We ran ensemble Monte Carlo (on r2SCAN's valleys corrected by HSE06, with an input set by hand) on cubic aluminum phosphide (bands: hse06, direction: fastest, kelvin: 300, field: 100, length: 50, mass: 0.395) (remark: with an input chosen by hand) and found that its electron vd,max is 1.31 10⁷ cm/s, its field required for 90% of maximum electron velocity is 100 kV/cm, its drop in electron drift velocity from its peak to its value at twice the peak field is 13 %, its drift velocity of electrons in an electric field of 100 kV/cm is 1.18 10⁷ cm/s, its mean electron energy ⟨E⟩ (F = 100 kV/cm) is 0.099 eV and its electron ⟨v⟩ over the first 50 nm travelled at F = 100 kV/cm is 1.13 10⁷ cm/s.
We ran r2SCAN+rVV10 on Ag2ZnSiS4 [I-4] and found that its G is 17 GPa and its modulus of elasticity in tension is 46 GPa.
We ran r²SCAN on SbZr [Cmcm, No. 63] and found that its ρ_calc is 7.43 g/cc, its formation energy with respect to competing phases is -47 meV atom⁻¹, its cohesive energy is 4.92 eV/atom and its DOS at the Fermi level is 0.62 per eV per atom.
We ran r2SCAN linear response on CoFe4Si [P4/mmm, No. 123] (transition: Néel) and found that its mean-field T_N from linear-response exchange constants is 2431 K, its paramagnetic Curie temperature θp from linear-response theory is 1937 K, its linear-response magnon bandwidth W is 1260 meV and its magnon velocity from linear response is 36.3 km s⁻¹.
We ran r²SCAN on Ag2Sr [Imma, No. 74] and found that its r2SCAN square-wire resistivity ρ (w = 8 nm, T = 300 K, any SOC correction included) is 22.6 μΩ cm, its r2SCAN Drude scattering time τ of electrons at 300 K, including any SOC correction is 23.2 fs, its ρph(77 K) from Ziman's formula (r2SCAN, with any SOC correction) is 2.18 μΩ cm, its Drude plasma frequency from r2SCAN, SOC-corrected where applicable is 4.56 eV, its temperature coefficient of the phonon-limited resistivity at 300 K (r2SCAN, with any spin-orbit correction) is 0.342 % per K and its ratio of worst-direction to best-direction resistivity in r2SCAN, after any SOC correction is 1.65.
When ZrSnF6 [P2/c] is calculated with PBE0, the calculated bandgap is 5.70 eV.
When a (110)-oriented surface of Ag3Y2 [I4/mmm, No. 139] is calculated with r²SCAN, the work function is 3.55 eV.
When Hf2ZrN2 [R-3m] is calculated with Eliashberg theory (on r2SCAN's linear response, with PBEsol's spin-orbit correction), the r2SCAN electronic specific heat coefficient γ, including any spin-orbit correction is 4.06 mJ/(mol K²), the superconducting transition temperature from anisotropic Eliashberg theory in r2SCAN, including any correction for spin-orbit coupling is 0.1 K, the electron-phonon coupling constant λ is 0.34, the Tc (isotropic Migdal–Eliashberg) is 0.1 K, the defect-free London length λL calculated with r2SCAN, including the spin-orbit correction if any is 69 nm and the clean-limit coherence length (r2SCAN, with any SOC correction) is 4567 nm.
We ran the Bethe-Salpeter equation for an X-ray absorption spectrum (on r2SCAN's bands) on ClGaTe [Pnnm, No. 58] and found that its X-ray absorption cross section at the first maximum of the chlorine K edge from the Bethe–Salpeter equation is 0.16 Mb.
When GePdY2 [Amm2, No. 38] is calculated with r²SCAN, the mean atomic volume is 22.9 Å³ per atom.
We ran r²SCAN on a (031)-oriented surface of Fe13Tc3 [Amm2, No. 38] and found that its surface formation energy is 2.75 J m⁻².
We ran r²SCAN on cubic perovskite BaNbO3 [Pm-3m] and found that its r2SCAN square-wire resistivity ρ (w = 8 nm, T = 300 K, any SOC correction included) is 20.6 μΩ cm, its r2SCAN Drude scattering time τ of electrons at 300 K, including any SOC correction is 22.6 fs, its resistivity due to phonon scattering at 77 K, calculated with Ziman's formula is 0.51 μΩ cm, its Drude plasma frequency from r2SCAN, SOC-corrected where applicable is 4.67 eV, its temperature coefficient of the phonon-limited resistivity at 300 K (r2SCAN, with any spin-orbit correction) is 0.504 % per K and its ratio of worst-direction to best-direction resistivity in r2SCAN, after any SOC correction is 1.00.
When AlGeMn6 [P4/mmm, No. 123] is calculated with r2SCAN+DMFT at 600 K with a fixed double counting, paramagnetic, with an assumed rate for phonons, the DMFT-calculated specific electrical resistance at 600 K is 182 μΩ cm and the Seebeck coefficient S at T = 600 K from dynamical mean-field theory is 3.8 μV/K.
We ran PBEsol on V3Zn [Pm-3n, No. 223] and found that its G is 46 GPa and its modulus of elasticity in tension is 126 GPa.
When Au2Se4SnZn [I-4, No. 82] is calculated with HSE06, the formation energy is -0.32 eV/atom.
When Rh3Sn4 [C2/m, No. 12] is calculated with the Boltzmann equation for a metal (on r2SCAN's electron-phonon coupling, with PBEsol's spin-orbit correction), the electron MFP at 300 K is 5.8 nm, the electron-phonon resistivity ρe-ph at T = 300 K is 26.34 μΩ cm, the r2SCAN square-wire resistivity ρ (w = 8 nm, T = 300 K, any SOC correction included) is 27.5 μΩ cm, the r2SCAN Drude scattering time τ of electrons at 300 K, including any SOC correction is 8.6 fs, the ratio of worst-direction to best-direction resistivity in r2SCAN, after any SOC correction is 3.36 and the electrical resistivity due to phonon scattering at 300 K in the direction of highest conductivity (r²SCAN plus any spin-orbit coupling correction) is 18.16 μΩ cm.
When Ir5P2Y2 [P4/mmm, No. 123] is calculated with r²SCAN, the G is 119 GPa and the modulus of elasticity in tension is 298 GPa.
When Cu2In2SSe3 [C2, No. 5] is calculated with r²SCAN, the mean atomic volume is 23.7 Å³ per atom.
We ran r²SCAN on SrSmAlO4 [I4mm] and found that its lattice contribution to the thermal conductivity at 300 K, maximized over direction (Boltzmann equation, r2SCAN functional) is 7.70 W m⁻¹ K⁻¹.
When the (103) surface of Ta3Mo [Immm] is calculated with r²SCAN, the surface formation energy is 3.04 J m⁻².
We ran r2SCAN+rVV10 on HfBeBi [P4/nmm] and found that its formation energy is 0.33 eV/atom.
We ran r²SCAN on Pt12SmTh3 [P4/mmm, No. 123] and found that its mean atomic volume is 18.5 Å³ per atom.
When BaGeMg3N4 [P-1, No. 2] is calculated with r²SCAN, the incompressibility is 118 GPa.
When Zr2P3S [P4mm] is calculated with r²SCAN, the ρ_calc is 5.01 g/cc, the formation energy with respect to competing phases is 36 meV atom⁻¹, the cohesive energy is 5.32 eV/atom and the DOS at the Fermi level is 0.18 per eV per atom.
We ran Boltzmann equation in the hybrid HSE06 on lithium arsenide (Li3As) [P63/mmc, No. 194] (temperature: 300) and found that its orientationally averaged κph at T = 300 K from the BTE with HSE06 force constants is 3.38 W m⁻¹ K⁻¹, its lattice thermal conductivity along the least conductive direction at 300 K (BTE, HSE06) is 3.30 W m⁻¹ K⁻¹, its max-to-min anisotropy ratio of the phonon thermal conductivity at 300 K from HSE06 BTE calculations is 1.04, its HSE06-BTE average phonon linewidth normalized by frequency at 300 K is 6.57 % and its coherence fraction κC/κL at 300 K (HSE06, BTE) is 10.47 %.
When Ba2Mn3O7Y [Pmmm, No. 47] is calculated with r²SCAN, the incompressibility is 130 GPa.
When zircon thorium germanate is calculated with DD-r2SCANH with spin-orbit coupling, the offset of the lowest direct gap above the band gap computed with DD-r²SCANH is 0.04 eV.
We ran PBEsol+DMFT at 600 K with no U on the anions on Fe12O13 [P-1] (remark: with a gap that is probably too wide) and found that its photon energy at which an insulator's DMFT absorption coefficient reaches 5 μm⁻¹ is 3.5 eV, its α(633 nm) from DMFT is 0.1 per μm, its DMFT reflectance at 633 nm is 13 %, its paramagnetic-phase gap from DMFT optics is 1.6 eV and its DMFT solar absorptance of a 200 nm film is 6.3 %.
We ran r2SCAN+rVV10 on strontium metaniobate (SrNb2O6) [C2/c, No. 15] and found that its net spin moment is 0.00 μB/atom.
We ran r²SCAN on Mg6NiRh5 [Immm, No. 71] and found that its mean atomic volume is 14.6 Å³ per atom.
We ran the Wannier-Mott model (on r2SCAN's masses and permittivity) on chalcopyrite AgGaS2 [I-42d] (remark: by the Wannier-Mott model) and found that its calculated exciton binding energy Eb accounted for in the optical band gap is 0.05 eV.
We ran r2SCAN, with independent particles on indium monotelluride (InTe) [Fm-3m, No. 225] and found that its film extinction coefficient at 193 nm is 1.53 and its thin-film refractive index (n) at λ = 193 nm is 1.29.